First-principles data

We ran DFT (PBEsol) on CoPd in R-3m (external pressure of 9 GPa) and found that its ΔV/V is -3.740 %.